Computed values

Formula & Symmetry & System & Method & Remark & Result \\
\hline
a-InGaZnO$_4$ at a low density of 5.24 g/cm³ & - & O atom (bonded to 2 In and 1 Ga at 1.81 to 2.20 Å), defect-free, melt-quenched sample 5 & HSE06 on r²SCAN geometries & such values missed their lab check; a learned potential made the glass & ¹⁷O quadrupole coupling constant (C_Q) 5.83 MHz \\
H-covered Si(001)-2×1 & - & reaction BCl3(g) + H* → BCl2* + HCl(g) (exchange with a surface group; the two bonds swap partners) at a surface Ge atom next to Ge, 2.36 nm² cell & transition-state theory on RPBE//r²SCAN+rVV10 & not checked against measurements & log10 of the number of barrier crossings per second per free site from the gas at 1 Torr, 400 °C -11.8; log10 of the number of barrier crossings per second per free site from the gas at 1 Torr, 600 °C -8.5; log10 of the number of barrier crossings per second per free site from the gas at 1 Torr, 800 °C -6.3; log10 of the number of barrier crossings per second per free site from the gas at 1 Torr, 1000 °C -4.9 \\
HfN & Fm-3m & titanium atoms randomly occupying hafnium lattice sites, 12.0 defects per 100 lattice sites, i.e. 24% of the Hf sublattice & LDA on PBEsol geometries & - & Fermi-level DOS per atom 0.34 states/(eV atom) \\
Rh & Fm-3m & interstitial I (I$_{\mathrm{i}}$), energetically preferred site, I with 6 neighboring Rh & r2SCAN & - & minimum I-Rh distance 2.35 Å; distance from I to the nearest ideal Rh lattice site 1.90 Å \\
amorphous Si3N4 with 4.3 NH2 and 4.3 NH per nm², carrying the product of N-H* + Mo(NMe2)4 → N-Mo(NMe2)3* + HNMe2 & - & reaction Mo(NMe2)3* + H2 → MoH(NMe2)2* + HNMe2, 1.16 nm² supercell & optB88-vdW//r²SCAN+rVV10 & not checked against measurements; a structure isn't fully relaxed; its edge-sharing tetrahedra may be unusually reactive; one patch of a glass that a learned potential made; the reference surface relaxed to a lower form; the slab has a lower form & energy change of reaction from isolated reactants to adsorbed products 0.47 eV; reaction energy from the separated reactants to the separated products 1.08 eV; product desorption energy 0.62 eV \\
ZrO$_2$:Sc (Pca2₁, 6.25% cation-site substitution, 1.56% of O sites vacant for charge balance) & - & (111) thin film, -1% epitaxial strain, one Zr$_{30}$Sc$_2$O$_{63}$ SQS supercell, lowest unconstrained path found for ferroelectric switching of 32 f.u. & r2SCAN & not checked against measurements; its saddle is one of uniform reversal & energy barrier for polarization reversal 25.3 meV per formula unit \\
Si$_2$ON$_2$ & Cmc2$_1$ & substitutional Sb impurity at the Si site (Sb$_{\mathrm{Si}}$), dopant-favourable growth limit, (Δμ_Sb, Δμ_Si) = (0, -1.69) eV with respect to the elements & r²SCAN with HSE06 band edges & not converged with the cell's size; an unsure finite-size correction; not checked against measurements & defect formation energy of the -3 charge state for E$_F$ at the valence band edge 19.95 eV; defect formation energy of the -4 charge state for E$_F$ at the valence band edge 26.34 eV; defect formation energy of the -5 charge state for E$_F$ at the valence band edge 32.97 eV \\
bare (110)-oriented molybdenum surface & - & surface Mo atom (bonded to 10 Mo, and to C of the adsorbate; level with the adsorbate-free surface's top heavy atom; one of 3 alike) beside reacted AlMe2(OiPr) (split into C4H10AlO (on Mo) and CH3 (on Mo)), θ = 0.89 nm⁻² & r²SCAN ΔSCF on r²SCAN+rVV10 geometries & its lab check passed, but had no case like this; other products may be lower & binding energy E$_b$ of the molybdenum 3d5/2 level with respect to the Fermi energy after calibration to one experimental line 227.75 eV; Mo 3d5/2 binding energy shift relative to the substrate peak -0.14 eV; initial-state contribution to the Mo 3d5/2 core-level shift relative to the substrate peak 0.00 eV; final-state contribution to the Mo 3d5/2 core-level shift relative to the substrate peak -0.14 eV \\
monoclinic HfO2 & P21/c & N on O's site, on the O site with 3 Hf neighbours at a mean 2.08 Å, net spin 1 μB at charge +2 and 0 μB at charge +1, in a metastable form at charge +1 & HISS & it has rearranged away from the named sites; one charge is never the lowest (negative U); such values missed their lab check & Franck–Condon shift d$_{FC}$ in charge state +2, from the geometry of charge state +1 1.78 eV; Huang–Rhys factor in charge state +2, starting from the geometry of charge state +1 66; effective vibrational energy ħΩ of the charge +2 state along the +2/+1 configuration coordinate 24 meV; Franck–Condon shift d$_{FC}$ in charge state +1, from the geometry of charge state +2 1.37 eV; Huang–Rhys factor in charge state +1, starting from the geometry of charge state +2 49; effective vibrational energy ħΩ of the charge +1 state along the +2/+1 configuration coordinate 24 meV \\
polar orthorhombic (Pca21) HfO2 with La on 6.25% of the cation sites, Y on 6.25% of the cation sites and compensating vacancies on 3.12% of the O sites & - & stress-free, one quasi-random Hf28La2Y2O62 cell, uniform polarization reversal with oxygen crossing the cation planes, through Pbcm & HSE06 on r²SCAN+rVV10 geometries & not checked against measurements & energy barrier for polarization reversal 188.8 meV per formula unit \\
Ir & Fm-3m & tensile axis ∥ [100], all other σ$_{ij}$ = 0 & r2SCAN & - & true tensile stress at 1% strain 4.88 GPa; true tensile stress at 2.5% strain 12.0 GPa; true tensile stress at 5% strain 22.8 GPa; true tensile stress at 7.5% strain 31.9 GPa; true tensile stress at 10% strain 39.3 GPa \\
Ag$_8$Ca$_3$ & Im-3m & - & r2SCAN & - & a-axis length 9.914 Å \\
gaseous MoMe(CO) & - & name: carbonyl(methyl)molybdenum & ωB97M-V without VV10//ωB97X-D3(BJ) & not checked against measurements & isotropic static electronic polarizability 12.7 Å³ \\
TlPt$_5$P & P4/mmm & geometry optimized at the r²SCAN level & PBEsol + Boltzmann transport with a constant relaxation time & the same calculation in r2SCAN missed its lab check on Hall coefficients for a constant mean free path; a component's sign depends on the scattering that is assumed & low-field Hall coefficient R$_0$ for H ∥ a at T = 295 K 6.33 ×10⁻¹⁰ m³/C; ordinary Hall resistivity per unit field ρ$_H$/B at 295 K for weak B along c (negative for electron-like conduction) 10.2 ×10⁻¹⁰ m³/C; orientationally averaged weak-field ordinary Hall coefficient at 295 K 7.60 ×10⁻¹⁰ m³/C \\
amorphous indium gallium zinc oxide with an atomic ratio of In:Ga:Zn = 2:2:1 & - & Ga atom (bonded to 5 O at 1.90 to 2.02 Å), defect-free, melt-quenched sample 3 & LAK on r²SCAN geometries & such values missed their lab check; a learned potential made the glass & C_Q (e²qQ/h) of ⁷¹Ga 9.9 MHz \\
clean (111) face of CoSi$_2$ exposing a Si-Co-Si triple layer & - & reaction BuSH → C4H8* + HS* + H* (in which further bonds part too; BuSH = butanethiol), 1.10 nm² supercell & RPBE//r²SCAN+rVV10 & r2SCAN+rVV10 missed its lab check on barriers; a structure isn't fully relaxed & transition-state energy relative to the adsorbed state 1.17 eV; E$_{TS}$ relative to the separated reactants 1.01 eV \\
low-cristobalite SiO$_2$ (101) facet terminated by single silanols at 4.9/nm² & - & surface O atom (bonded to Si, and to Zr of the adsorbate; 0.3 Å below the adsorbate-free surface's top heavy atom) beside the adsorbed product of the step O-Zr(C5H5)(NMe2)2* + NH3 → O-Zr(C5H5)(NH2)(NMe2)* + HNMe2 (earlier: ZrCp(NMe2)3 binds at O-H and loses NMe2 as HNMe2), θ = 0.61 nm⁻² & r²SCAN+rVV10 & the product may have lower forms & bonded O–Si distance 1.60 Å; length of the O-Zr bond to the adsorbed species 1.99 Å \\
bare Cu(111) & - & reaction Ru(dmbd)(CO)3 → Ru(dmbd)(CO)2* + CO* (Ru(dmbd)(CO)3 = tricarbonyl(2,3-dimethylbutadiene)ruthenium) at a full inhibitor layer of acetylacetone (enol) (bound by Hacac → C5H7O2* + ½ H2; 2.7 per nm²), less one molecule per cell,, 1.48 nm² cell & optB88-vdW//r²SCAN+rVV10 & not checked against measurements; the inhibitors move aside, over an unknown barrier & energy change of reaction from isolated reactants to adsorbed products -1.07 eV \\
[Au(H$_2$O)$_2$]⁺(aq) + CH$_4$N$_2$S(aq) ⇌ [Au(CH$_4$N$_2$S)(H$_2$O)]⁺(aq) + H$_2$O & - & ligand, in any protonation state: thiourea & r²SCAN-D4/SMD//B3LYP-D4 with no outer waters & the same calculation in ωB97M-V/SMD missed its lab check; the method's mean absolute error on like measurements is 8.8 log units & log K for binding at 25 °C 20.3 \\
amorphous indium gallium zinc oxide with an atomic ratio of In:Ga:Zn = 4:1:1 & - & O atom (bonded to 2 In and 1 Ga; 2.69 Å from the defect) at an O vacancy holding two H (charge 0; as two H on metals; the missing O was bonded to 4 In; nearest metals In at 2.2 Å, In at 2.2 Å, In at 2.2 Å, In at 2.3 Å and In at 3.7 Å) & r2SCAN & not checked against measurements; a learned potential made the glass; includes a lasting rearrangement of the glass; with the core hole its sign may differ & initial-state O 1s core-level binding energy shift relative to the O average in the defect-free film 0.21 eV; O 1s binding energy shift in the initial-state approximation, relative to the same atom without the defect -0.20 eV \\
S substituting for W at the coincidence interface of tetragonal WSi2(110) with Si-terminated 3C-SiC(111) & - & area per solute 0.71 nm², supercell with 4:9 surface cells, rotation angle 0.2°, in-plane strains in SiC of -1.7% and -2.5% & r2SCAN & this method missed its lab check; an idealized interface, with no sites tried inside the SiC; includes a transfer of charge that parted faces wouldn't have & Rice-Wang change in cleavage work per impurity atom (negative when embrittling), impurity left on the SiC side of the cleaved interface -2.88 eV; change in work of separation per unit area, solute on the SiC fracture surface -0.65 J/m2 \\
gaseous Pt(MeCp)(CH3)3 & - & - & ωB97M-V//PBE0-D3(BJ) & - & ground-state spin multiplicity (2S+1) 1 \\
the reaction Al(CH3)F* → Al(CH3)* + F* on Al-terminated RuAl(100) & - & - & rev-vdW-DF2 & - & aluminum-fluorine distance in the activated complex (bond being broken) 3.61 Å; imaginary frequency of the transition state (magnitude, rigid slab) 49 1/cm; net Bader charge of the adsorbate at the transition state -1.32 e; ZPE(TS) − ZPE(reactant state) -0.04 eV \\
Ge & Fd-3m & interstitial Ar at the extrinsic stacking fault on (111), charge 0, relative to its lowest site in the bulk & HSE06 on r²SCAN geometries (VASP) & not checked against measurements & site energy at 0.4 Å from the fault center with 4 Ge neighbors 0.013 eV; site energy at 3.3 Å from the fault center with 6 Ge neighbors -1.423 eV \\